Computed values

The recoil ejection of O from the surface of bare tetragonal SrTiO3(001), TiO2-ended (kick along the outward normal to the O atom, which has 2 O-Sr and 2 O-Ti bonds to the surface and is outermost, 1.21 nm² cell at 0 K) was studied in r2SCAN, where its mean length of its O–Sr bonds with the surface prior to the kick equals 2.68 Å, its mean length of its O–Ti bonds with the surface prior to the kick equals 1.95 Å, its atoms-in-molecules (AIM) charge on the kicked O before the impulse equals -1.21 e, its mean Bader charge ⟨q_Sr⟩ of its bonding partners before the recoil equals 1.62 e and its mean Bader charge ⟨q_Ti⟩ of its bonding partners before the recoil equals 2.21 e.